First-principles data

LaRu2Al2B (P4/mmm) was studied in GGA-PBEsol, where its density of states within about 0.4 eV of the Fermi energy equals 0.406 states/eV per atom. I substituting for Se (next to 3 Cu and 1 Ti) in TiCu6GeSe8 (I-4m2) (1 in 16) was studied in SOGGA, where its density of states within about 0.4 eV of the Fermi energy equals 0.475 states/eV per atom. Within HSE, K substituting for Sr (14-fold site) in Sr5Bi3 (P63/mcm) (1 in 20) (remark: doubtful: a missing or small moment may come from starting with too little spin, or none) is found to have a density of states within about 0.4 eV of the Fermi energy of 0.227 states/eV per atom. Within GGA-PBEsol, the point defect Hf_Ti (14-fold site) in Ti5MoBi2 (I4/mmm, #139) (substituted fraction x = 1/20) is found to have a density of states within about 0.4 eV of the Fermi energy of 0.896 states/eV per atom.